Relaxed structures from a DFT study of Ni on Si's site at the C core of the Frank partial of vacancy type in SiC (P63mc)

They can include metastable forms and reference structures, such as a clean host or a free molecule. Learned potentials proposed many of the starting structures, and made any amorphous part.

The defect in the dipole's cell (C360NiSi359, net moment 2 μB), relaxed in r2SCAN:
720
Lattice="15.9459 -19.0004 0.0069 16.0182 19.0004 0.1043 0 0 12.3107" pbc="T T T"
C 15.935 -9.074 0.032
Si 19.473 -8.434 0.049
C 21.252 -8.996 0.052
C 14.193 -6.487 0.051
C 19.479 -6.546 0.072
Si 15.979 -5.928 0.069
Si 21.234 -5.865 0.075
C 16.024 -4.057 0.105
C 21.25 -3.998 0.094
C 10.699 -3.719 0.072
Si 17.788 -3.436 0.11
Si 12.53 -3.323 0.105
C 17.862 -1.563 0.149
Si 21.353 -0.914 0.15
C 9.029 2.923 0.099
Si 10.732 3.757 0.137
Si 21.248 3.988 0.145
Si 16.03 4.058 0.148
C 10.701 5.622 0.108
Si 7.129 5.746 0.067
C 21.276 5.849 0.106
C 16.012 5.932 0.12
Si 12.461 6.383 0.114
Si 17.771 6.571 0.113
C 7.13 7.656 0.064
C 12.472 8.261 0.094
C 17.769 8.464 0.09
Si 10.662 8.686 0.084
Si 15.993 9.08 0.09
C 10.664 10.568 0.064
C 12.631 -1.492 0.184
Si 16.12 -0.932 0.158
Si 10.9 -0.809 0.231
C 16.114 0.933 0.188
C 10.974 0.964 0.232
Si 14.374 1.555 0.197
Si 19.535 1.551 0.219
C 14.292 3.415 0.155
C 19.492 3.421 0.153
C 21.272 0.916 0.302
Ni 9.023 0.953 0.423
Si 6.404 0.28 1.28
C 25.258 0.46 1.346
C 7.994 -3.345 1.427
C 2.635 -2.899 1.448
Si 4.467 -2.305 1.426
C 4.523 -0.351 1.358
Si 0.796 0.325 1.429
C 16.788 -16.753 1.472
C 18.622 -14.201 1.523
C 13.235 -14.038 1.502
Si 15.034 -13.489 1.515
Si 20.412 -13.519 1.55
C 15.043 -11.57 1.544
C 9.731 -11.101 1.52
Si 13.287 -10.824 1.537
C 7.944 -8.393 1.504
Si 11.514 -8.151 1.541
C 6.161 -5.685 1.481
Si 7.968 -5.245 1.47
Si 24.225 -1.103 1.539
C 30.898 -0.305 1.539
Si 27.186 0.531 1.479
C 6.36 2.288 1.495
Si 2.671 2.878 1.474
C 20.404 -11.589 1.575
Si 18.61 -10.996 1.563
C 18.598 -9.096 1.582
C 13.266 -8.932 1.556
C 23.925 -8.745 1.6
Si 16.83 -8.456 1.578
Si 22.119 -8.305 1.596
C 16.842 -6.567 1.604
C 22.117 -6.436 1.61
C 11.517 -6.269 1.56
Si 18.608 -5.936 1.614
Si 13.335 -5.829 1.591
Si 23.865 -5.71 1.6
C 18.642 -4.063 1.641
C 13.388 -3.978 1.635
C 23.842 -3.889 1.598
Si 15.172 -3.413 1.647
Si 20.392 -3.404 1.641
Si 9.812 -3.032 1.617
Si 25.495 -2.975 1.592
C 29.111 -2.931 1.567
C 27.367 2.52 1.563
Si 29.189 3.026 1.577
Si 8.078 3.286 1.607
Si 23.877 3.798 1.577
C 8.038 5.22 1.617
C 23.933 5.645 1.589
Si 25.755 6.001 1.602
Si 9.782 6.101 1.638
Si 20.415 6.506 1.642
C 9.799 7.987 1.625
Si 7.984 8.376 1.604
C 15.125 8.425 1.632
C 20.418 8.388 1.622
Si 23.994 8.719 1.61
Si 13.331 8.945 1.629
Si 18.656 9.075 1.624
C 13.321 10.845 1.607
C 18.642 10.974 1.606
Si 11.511 11.301 1.601
Si 22.2 11.407 1.604
Si 16.859 11.634 1.604
C 11.497 13.217 1.589
C 16.843 13.558 1.584
Si 13.218 14.09 1.581
Si 18.641 14.174 1.579
Si 14.974 16.756 1.556
C 15.253 -1.548 1.69
C 20.484 -1.543 1.682
Si 13.518 -0.908 1.71
Si 18.723 -0.936 1.691
C 13.527 0.934 1.733
C 18.689 0.928 1.747
Si 16.95 1.563 1.725
C 11.675 3.339 1.696
C 16.894 3.44 1.69
C 22.092 3.358 1.688
Si 13.406 3.994 1.689
Si 18.64 4.055 1.687
C 13.374 5.847 1.658
C 18.641 5.931 1.656
Si 15.126 6.538 1.655
C 9.879 -1.193 1.813
Si 11.769 1.524 1.761
Si 22.165 1.513 1.88
C 8.696 -0.216 2.214
C 7.268 -0.641 2.66
Si 24.478 1.274 2.832
Si 7.152 -2.564 2.925
Si 3.573 0.308 2.926
C 14.043 -16.692 3.006
Si 15.877 -16.098 3.016
C 15.916 -14.173 3.049
Si 12.383 -13.299 3.045
Si 8.847 -7.858 3.044
C 8.831 -5.96 3.026
Si 5.302 -4.966 3.013
C 5.327 -3.032 2.977
C 1.725 -0.325 2.958
C 28.061 -0.269 3.041
C 3.592 2.237 3.006
Si 5.409 2.914 3.035
Si 17.716 -13.556 3.065
C 17.719 -11.637 3.095
C 12.385 -11.385 3.072
Si 15.944 -10.969 3.088
Si 21.267 -10.885 3.122
Si 10.638 -10.572 3.062
C 15.935 -9.074 3.109
C 21.252 -8.996 3.13
C 10.601 -8.682 3.073
Si 14.178 -8.365 3.101
Si 19.473 -8.434 3.127
Si 24.799 -8.039 3.14
C 14.193 -6.487 3.127
C 19.479 -6.546 3.149
C 24.8 -6.167 3.138
Si 15.979 -5.928 3.145
Si 10.659 -5.58 3.1
Si 26.521 -5.266 3.134
Si 22.988 -3.316 3.136
C 26.492 -3.335 3.128
Si 28.159 -2.332 3.101
C 23.151 -1.419 3.11
Si 29.963 0.356 3.075
C 24.698 3.092 3.094
Si 26.544 3.324 3.112
C 5.388 4.873 3.083
C 26.603 5.246 3.137
Si 7.125 5.745 3.14
Si 23.075 6.326 3.14
C 7.129 7.655 3.142
C 23.077 8.201 3.147
C 10.664 10.567 3.142
C 21.302 10.841 3.146
C 15.975 10.983 3.146
Si 14.175 11.554 3.142
Si 19.535 11.58 3.143
C 14.148 13.496 3.123
C 19.521 13.497 3.123
Si 15.929 14.188 3.119
C 15.905 16.118 3.098
Si 17.73 16.75 3.088
Si 21.234 -5.865 3.152
C 16.024 -4.057 3.179
C 21.25 -3.998 3.172
C 10.704 -3.716 3.152
Si 17.788 -3.436 3.185
Si 12.541 -3.335 3.181
C 17.861 -1.562 3.223
Si 16.117 -0.933 3.23
Si 21.353 -0.914 3.227
C 8.991 2.877 3.2
C 14.29 3.413 3.231
C 19.492 3.421 3.23
Si 10.735 3.757 3.223
Si 21.248 3.988 3.223
Si 16.029 4.057 3.225
C 10.691 5.614 3.19
C 21.276 5.849 3.183
C 16.011 5.931 3.198
Si 12.46 6.379 3.192
Si 17.77 6.57 3.191
C 12.47 8.258 3.172
C 17.769 8.463 3.168
Si 10.661 8.685 3.161
Si 21.321 8.951 3.157
Si 15.992 9.079 3.167
C 12.669 -1.508 3.256
Si 10.958 -0.862 3.307
C 11.024 0.923 3.346
C 16.107 0.932 3.259
Si 14.365 1.553 3.265
Si 19.535 1.551 3.295
C 21.272 0.916 3.379
Si 9.214 1.044 3.464
Si 6.333 0.213 4.324
C 4.485 -0.367 4.436
C 25.258 0.46 4.424
Si 7.969 -5.238 4.548
C 7.994 -3.335 4.498
C 2.624 -2.906 4.527
Si 4.45 -2.319 4.504
Si 0.792 0.324 4.507
C 16.786 -16.754 4.55
C 18.621 -14.201 4.6
C 13.235 -14.039 4.58
Si 15.034 -13.489 4.593
Si 20.41 -13.517 4.627
C 15.043 -11.571 4.622
C 9.731 -11.102 4.597
Si 18.609 -10.996 4.641
Si 13.287 -10.823 4.615
C 13.266 -8.931 4.633
C 7.944 -8.392 4.582
Si 11.514 -8.151 4.619
C 11.519 -6.269 4.638
C 6.162 -5.683 4.558
C 29.111 -2.932 4.645
Si 24.225 -1.103 4.617
C 30.896 -0.306 4.617
Si 27.186 0.531 4.557
C 6.349 2.279 4.561
C 27.367 2.52 4.641
Si 2.667 2.878 4.552
Si 14.973 16.755 4.634
C 20.403 -11.588 4.653
C 18.598 -9.096 4.659
C 23.925 -8.745 4.678
Si 16.829 -8.456 4.655
Si 22.118 -8.305 4.674
C 16.842 -6.566 4.681
C 22.116 -6.436 4.688
Si 18.608 -5.936 4.691
Si 13.337 -5.832 4.669
Si 23.865 -5.71 4.678
C 18.642 -4.062 4.718
C 13.393 -3.982 4.714
C 23.842 -3.889 4.675
Si 15.177 -3.416 4.725
Si 20.392 -3.404 4.718
Si 9.812 -3.014 4.691
Si 25.495 -2.975 4.67
Si 29.189 3.025 4.654
Si 8.04 3.311 4.71
Si 23.877 3.798 4.654
C 8.031 5.221 4.696
C 23.933 5.644 4.666
C 13.373 5.844 4.736
C 18.641 5.93 4.734
Si 25.755 6.001 4.68
Si 9.779 6.102 4.72
Si 15.126 6.537 4.732
Si 20.415 6.506 4.72
C 9.798 7.986 4.704
Si 7.983 8.376 4.682
C 15.124 8.424 4.71
C 20.418 8.388 4.7
Si 23.994 8.719 4.688
Si 13.33 8.944 4.706
Si 18.655 9.074 4.703
C 13.32 10.844 4.685
C 18.641 10.973 4.686
Si 11.511 11.301 4.678
Si 22.201 11.408 4.683
Si 16.857 11.632 4.682
C 11.496 13.217 4.667
C 16.84 13.554 4.662
Si 13.218 14.089 4.659
Si 18.635 14.168 4.657
C 15.266 -1.552 4.769
C 20.484 -1.543 4.759
Si 13.537 -0.913 4.792
Si 18.723 -0.937 4.766
C 13.555 0.928 4.82
C 18.687 0.928 4.822
Si 16.948 1.562 4.798
C 11.678 3.325 4.773
C 16.894 3.439 4.767
C 22.092 3.358 4.766
Si 13.409 3.992 4.766
Si 18.64 4.054 4.764
C 9.937 -1.179 4.883
Si 11.816 1.51 4.863
Si 22.164 1.513 4.957
C 8.76 -0.078 5.147
C 7.289 -0.568 5.698
Si 24.477 1.274 5.91
Si 7.178 -2.52 5.989
C 1.719 -0.326 6.038
Si 3.563 0.303 6.006
C 14.043 -16.692 6.085
Si 15.876 -16.098 6.095
C 15.916 -14.173 6.127
Si 17.716 -13.557 6.143
Si 12.383 -13.299 6.123
C 12.385 -11.385 6.15
Si 10.638 -10.572 6.139
Si 8.847 -7.855 6.121
C 8.832 -5.956 6.103
Si 5.311 -4.954 6.089
C 5.344 -3.009 6.052
C 28.061 -0.269 6.119
C 3.589 2.235 6.083
Si 5.407 2.907 6.109
C 17.719 -11.637 6.173
Si 15.944 -10.97 6.166
Si 21.266 -10.884 6.2
C 15.936 -9.074 6.187
C 21.252 -8.995 6.208
C 10.6 -8.681 6.15
Si 14.178 -8.366 6.179
Si 19.473 -8.434 6.205
Si 24.799 -8.038 6.218
C 14.194 -6.488 6.205
C 19.479 -6.545 6.227
C 24.8 -6.167 6.216
Si 15.98 -5.929 6.223
Si 21.234 -5.865 6.23
Si 10.66 -5.575 6.175
Si 26.521 -5.266 6.212
C 21.249 -3.998 6.249
C 10.706 -3.71 6.225
Si 22.988 -3.316 6.214
C 26.492 -3.335 6.206
Si 28.159 -2.332 6.179
C 23.15 -1.419 6.188
Si 29.964 0.356 6.154
C 24.698 3.092 6.172
Si 26.544 3.324 6.19
C 5.386 4.87 6.159
C 26.603 5.246 6.214
Si 7.12 5.749 6.221
Si 23.074 6.327 6.217
C 7.128 7.657 6.219
C 23.077 8.201 6.225
C 12.47 8.257 6.249
C 17.769 8.463 6.246
Si 10.661 8.685 6.239
Si 21.321 8.952 6.235
Si 15.992 9.079 6.245
C 10.664 10.567 6.219
C 21.303 10.843 6.224
C 15.975 10.982 6.225
Si 14.175 11.554 6.22
Si 19.538 11.583 6.22
C 14.148 13.496 6.201
C 19.527 13.504 6.2
Si 15.928 14.188 6.197
C 15.903 16.117 6.177
Si 17.726 16.748 6.167
C 16.027 -4.058 6.258
Si 17.79 -3.437 6.264
Si 12.546 -3.335 6.258
C 17.867 -1.564 6.301
C 12.686 -1.51 6.337
Si 16.126 -0.934 6.31
Si 21.352 -0.914 6.304
C 16.12 0.931 6.339
Si 14.384 1.552 6.349
C 8.99 2.869 6.274
C 14.294 3.412 6.309
C 19.491 3.421 6.308
Si 10.736 3.752 6.301
Si 21.248 3.988 6.3
Si 16.032 4.057 6.302
C 10.691 5.61 6.267
C 21.276 5.849 6.261
C 16.011 5.931 6.275
Si 12.46 6.379 6.27
Si 17.771 6.57 6.269
Si 10.976 -0.866 6.386
C 11.043 0.922 6.435
Si 19.533 1.55 6.373
C 21.271 0.915 6.456
Si 9.227 1.032 6.559
Si 6.356 0.234 7.39
C 4.497 -0.359 7.509
C 25.258 0.459 7.501
C 16.787 -16.754 7.629
C 6.165 -5.678 7.635
Si 7.97 -5.229 7.623
C 7.999 -3.321 7.571
C 2.63 -2.903 7.604
Si 4.458 -2.309 7.58
Si 0.795 0.324 7.588
Si 27.186 0.531 7.635
C 6.354 2.286 7.639
Si 2.669 2.877 7.631
C 18.621 -14.202 7.679
C 13.235 -14.038 7.657
Si 15.034 -13.489 7.67
Si 20.41 -13.518 7.705
C 15.043 -11.57 7.699
C 20.402 -11.588 7.73
C 9.731 -11.101 7.675
Si 18.609 -10.996 7.718
Si 13.287 -10.823 7.693
C 18.598 -9.096 7.737
C 13.267 -8.931 7.711
Si 16.829 -8.456 7.733
C 7.945 -8.391 7.659
Si 11.515 -8.15 7.695
C 11.52 -6.269 7.712
Si 13.339 -5.833 7.747
Si 25.495 -2.975 7.748
C 29.111 -2.932 7.723
Si 24.224 -1.103 7.694
C 30.897 -0.306 7.697
C 27.367 2.52 7.719
Si 29.189 3.026 7.732
Si 23.877 3.798 7.732
C 23.933 5.644 7.744
C 11.497 13.217 7.744
C 16.842 13.556 7.74
Si 13.218 14.09 7.737
Si 18.639 14.172 7.734
Si 14.974 16.755 7.713
C 23.925 -8.743 7.755
Si 22.118 -8.304 7.751
C 16.841 -6.566 7.76
C 22.116 -6.436 7.766
Si 18.607 -5.936 7.769
Si 23.864 -5.71 7.756
C 18.642 -4.062 7.797
C 13.396 -3.984 7.791
C 23.842 -3.889 7.753
Si 15.18 -3.417 7.803
Si 20.392 -3.404 7.797
Si 9.817 -3.012 7.766
C 15.275 -1.553 7.848
C 20.484 -1.543 7.838
Si 18.724 -0.937 7.847
Si 8.044 3.314 7.788
C 11.683 3.327 7.849
C 16.895 3.439 7.845
C 22.092 3.358 7.843
Si 13.414 3.994 7.844
Si 18.641 4.054 7.842
C 8.032 5.223 7.772
C 13.375 5.845 7.813
C 18.642 5.931 7.811
Si 25.755 6.001 7.758
Si 9.78 6.104 7.797
Si 15.128 6.538 7.81
Si 20.415 6.506 7.798
C 9.798 7.987 7.78
Si 7.983 8.378 7.759
C 15.125 8.425 7.788
C 20.418 8.389 7.778
Si 23.994 8.72 7.765
Si 13.331 8.945 7.784
Si 18.656 9.076 7.781
C 13.321 10.845 7.762
C 18.642 10.975 7.763
Si 11.511 11.302 7.756
Si 22.202 11.411 7.76
Si 16.859 11.634 7.76
Si 13.551 -0.913 7.871
C 13.571 0.928 7.899
C 18.69 0.927 7.902
Si 11.835 1.514 7.943
Si 16.953 1.562 7.88
C 9.946 -1.178 7.957
Si 22.163 1.513 8.034
C 8.768 -0.069 8.217
C 7.289 -0.556 8.775
Si 24.477 1.274 8.987
C 5.349 -3.006 9.129
Si 7.182 -2.513 9.064
C 1.733 -0.324 9.119
Si 3.585 0.306 9.086
C 14.044 -16.692 9.162
Si 15.877 -16.098 9.173
C 15.916 -14.173 9.205
Si 17.716 -13.556 9.221
Si 12.383 -13.298 9.201
C 12.385 -11.385 9.227
Si 15.944 -10.969 9.244
Si 10.638 -10.571 9.217
C 10.601 -8.68 9.228
Si 8.847 -7.854 9.198
C 8.832 -5.954 9.179
Si 5.314 -4.951 9.166
C 28.062 -0.269 9.197
Si 29.964 0.356 9.232
C 3.596 2.237 9.162
Si 5.414 2.912 9.188
C 24.698 3.092 9.249
C 5.388 4.872 9.237
Si 17.734 16.751 9.246
C 17.719 -11.637 9.25
Si 21.266 -10.883 9.277
C 15.935 -9.073 9.265
C 21.251 -8.995 9.285
Si 14.178 -8.365 9.258
Si 19.473 -8.433 9.282
Si 24.799 -8.038 9.296
C 14.193 -6.487 9.285
C 19.479 -6.545 9.305
C 24.8 -6.167 9.294
Si 15.979 -5.928 9.302
Si 21.234 -5.865 9.308
Si 10.662 -5.579 9.25
Si 26.521 -5.266 9.29
C 16.025 -4.057 9.339
C 21.25 -3.998 9.327
C 10.711 -3.717 9.297
Si 17.789 -3.436 9.343
Si 12.55 -3.337 9.335
Si 22.988 -3.316 9.292
C 26.492 -3.335 9.284
Si 28.159 -2.332 9.257
C 23.151 -1.419 9.266
C 9 2.876 9.348
Si 26.544 3.324 9.268
C 26.602 5.246 9.292
C 10.693 5.616 9.342
Si 7.122 5.753 9.298
C 21.276 5.849 9.339
Si 23.074 6.327 9.295
Si 12.462 6.381 9.348
Si 17.772 6.571 9.346
C 7.128 7.66 9.294
C 23.077 8.201 9.302
C 12.47 8.259 9.327
C 17.77 8.464 9.324
Si 10.661 8.686 9.317
Si 21.322 8.953 9.312
Si 15.993 9.08 9.323
C 10.664 10.568 9.297
C 21.304 10.844 9.301
C 15.976 10.984 9.302
Si 14.176 11.555 9.297
Si 19.539 11.585 9.298
C 14.149 13.497 9.279
C 19.53 13.506 9.277
Si 15.931 14.19 9.275
C 15.908 16.119 9.255
C 17.864 -1.564 9.383
C 12.696 -1.513 9.411
Si 16.122 -0.934 9.394
Si 21.353 -0.914 9.383
C 16.12 0.931 9.421
Si 14.385 1.553 9.433
C 14.297 3.413 9.386
C 19.491 3.421 9.386
Si 10.744 3.76 9.378
Si 21.248 3.988 9.378
Si 16.033 4.058 9.38
C 16.013 5.932 9.353
Si 10.996 -0.867 9.45
C 11.061 0.92 9.502
C 21.272 0.916 9.535
Si 19.534 1.55 9.452
Si 9.259 1.05 9.63
Si 6.389 0.267 10.478
C 4.53 -0.356 10.598
C 25.258 0.46 10.579
C 16.789 -16.753 10.706
C 13.235 -14.038 10.735
Si 15.034 -13.489 10.748
C 7.945 -8.391 10.736
C 6.165 -5.678 10.713
Si 7.97 -5.233 10.701
C 8.001 -3.325 10.65
C 2.639 -2.898 10.683
Si 4.472 -2.305 10.659
Si 0.799 0.325 10.665
Si 27.186 0.531 10.713
C 6.368 2.291 10.719
Si 2.671 2.878 10.708
C 18.623 -14.201 10.756
Si 20.413 -13.519 10.784
C 15.043 -11.57 10.777
C 20.404 -11.589 10.808
C 9.731 -11.101 10.752
Si 18.61 -10.996 10.796
Si 13.287 -10.823 10.771
C 18.598 -9.096 10.815
C 13.266 -8.931 10.789
C 23.925 -8.744 10.833
Si 16.83 -8.456 10.811
Si 22.118 -8.304 10.829
Si 11.514 -8.15 10.773
C 16.842 -6.566 10.837
C 22.116 -6.436 10.843
C 11.518 -6.269 10.792
Si 18.608 -5.936 10.847
Si 13.336 -5.829 10.827
Si 23.865 -5.71 10.834
C 23.842 -3.889 10.831
Si 9.824 -3.039 10.838
Si 25.495 -2.975 10.825
C 29.112 -2.931 10.8
Si 24.225 -1.103 10.772
C 30.899 -0.305 10.774
C 27.367 2.52 10.796
Si 29.189 3.026 10.81
Si 23.877 3.798 10.81
C 8.034 5.234 10.843
C 23.933 5.645 10.822
Si 25.755 6.001 10.835
Si 7.984 8.377 10.837
Si 23.994 8.719 10.842
C 13.321 10.846 10.84
C 18.643 10.977 10.841
Si 11.512 11.302 10.834
Si 22.202 11.411 10.837
Si 16.86 11.635 10.837
C 11.497 13.218 10.822
C 16.845 13.559 10.817
Si 13.218 14.09 10.814
Si 18.643 14.176 10.812
Si 14.975 16.756 10.79
C 18.642 -4.063 10.875
C 13.389 -3.978 10.875
Si 15.174 -3.414 10.884
Si 20.392 -3.404 10.875
C 15.26 -1.55 10.932
C 20.484 -1.543 10.916
Si 18.724 -0.937 10.926
Si 8.071 3.319 10.877
C 11.69 3.341 10.92
C 16.895 3.44 10.924
C 22.092 3.358 10.921
Si 13.414 3.998 10.919
Si 18.64 4.055 10.921
C 13.377 5.85 10.89
C 18.641 5.931 10.889
Si 9.783 6.107 10.876
Si 15.128 6.54 10.887
Si 20.415 6.506 10.875
C 9.799 7.99 10.857
C 15.126 8.427 10.865
C 20.418 8.389 10.855
Si 13.332 8.946 10.862
Si 18.656 9.077 10.858
C 9.943 -1.207 10.995
Si 13.528 -0.908 10.96
C 13.557 0.933 10.98
C 18.69 0.928 10.982
Si 11.814 1.527 11.023
Si 16.952 1.563 10.961
Si 22.164 1.513 11.113
C 8.819 -0.158 11.201
C 7.428 -0.53 11.851
Si 24.478 1.274 12.065
C 14.044 -16.691 12.239
Si 15.877 -16.098 12.25
Si 5.32 -4.949 12.245
C 5.366 -2.993 12.209
Si 7.212 -2.525 12.164
C 1.733 -0.323 12.194
Si 3.586 0.309 12.164
C 3.598 2.238 12.239
C 15.916 -14.173 12.282
Si 17.716 -13.556 12.298
Si 12.383 -13.299 12.278
C 17.719 -11.637 12.328
C 12.385 -11.385 12.305
Si 15.944 -10.969 12.321
Si 10.638 -10.572 12.295
C 10.6 -8.681 12.306
Si 14.178 -8.366 12.335
Si 8.846 -7.857 12.275
C 8.83 -5.96 12.256
Si 10.658 -5.581 12.332
Si 28.159 -2.332 12.334
C 23.151 -1.419 12.344
C 28.062 -0.269 12.274
Si 29.964 0.357 12.308
Si 5.418 2.91 12.267
C 24.698 3.092 12.327
Si 26.544 3.324 12.345
C 5.392 4.87 12.316
C 15.908 16.12 12.331
Si 17.735 16.752 12.322
Si 21.268 -10.885 12.355
Si 24.799 -8.039 12.373
C 24.8 -6.167 12.371
Si 26.521 -5.266 12.367
Si 22.988 -3.316 12.369
C 26.493 -3.335 12.361
C 26.602 5.246 12.37
Si 23.075 6.327 12.372
C 23.077 8.201 12.38
Si 21.321 8.952 12.389
C 21.304 10.842 12.377
C 15.976 10.984 12.38
Si 14.176 11.555 12.375
Si 19.54 11.586 12.376
C 14.149 13.497 12.356
C 19.534 13.51 12.355
Si 15.931 14.19 12.352
